Computed values

crystal & case & theory & remark & result \\
\hline
AlN & sulfur substituting for nitrogen (S$_\text{N}$), charge 0, spin 1/2, about Cs symmetry, nucleus: S with 4 Al at 2.21 to 2.31 Å, part of the defect, 2.31 Å from the atom with the most spin & HSE06 & - & ³³S nuclear quadrupole coupling constant 1.56 MHz; EFG asymmetry (V$_{xx}$ − V$_{yy}$)/V$_{zz}$ 0.23; N↑ − N↓ in the atom's Voronoi cell 0.001 electrons \\
4H-CSi & boron–sulfur defect pair (B$_\text{Si}$–S$_\text{C}$), 4H polytype, charge 0, spin 1/2, on the hexagonal site of C and the hexagonal site of Si, about Cs symmetry, nucleus: S with 1 B at 2.09 Å and 3 Si at 2.18 to 2.23 Å, part of the defect, 2.23 Å from the atom with the most spin & DD-PBE0 on HSE06 geometries & the cell is far too small for this state; sensitive to the k-mesh & ³³S nuclear quadrupole coupling constant 2.67 MHz; N↑ − N↓ in the atom's Voronoi cell 0.023 electrons \\
m-HfO$_2$ & sulfur–scandium defect pair (S$_\text{O}$–Sc$_\text{Hf}$), charge 0, spin 1/2, on the O site with 3 Hf at a mean 2.08 Å, about C1 symmetry, nucleus: S with 2 O at 2.35 to 2.62 Å, 1 Sc at 2.41 Å and 3 Hf at 2.44 to 2.85 Å, part of the defect and with the most spin & r2SCAN on HSE06 geometries & this charge is never the stable one & ³³S nuclear quadrupole coupling constant -31.1 MHz; N↑ − N↓ in the atom's Voronoi cell 0.524 electrons \\